{"formula": "NbRu3Ta4", "sg": "P4/mmm, No. 123", "xc": "r2SCAN", "remark": "metallic, and in good metals electrons carry most of the heat", "K/G": 2.52, "longitudinal wave velocity [km/s]": 5.18, "sound velocity vT (shear mode) [km/s]": 2.64, "mean sound velocity vm [km/s]": 2.96, "characteristic Debye temperature Θ [K]": 349, "minimum lattice thermal conductivity κ_min [W/(m·K)]": 0.91}
{"formula": "BrIK6O2", "sg": "P4/mmm, No. 123", "xc": "r2SCAN+rVV10", "me* [m_e]": 0.38}
{"formula": "CoF9Pb2Rb3", "sg": "P-3m1, No. 164", "xc": "r2SCAN+U", "me* [m_e]": 16.00}
{"formula": "CsO2Tl", "sg": "R-3m, No. 166", "xc": "r2SCAN", "average Cs Bader charge [e]": 0.82, "average Tl Bader charge [e]": 1.49, "average O Bader charge [e]": -1.15}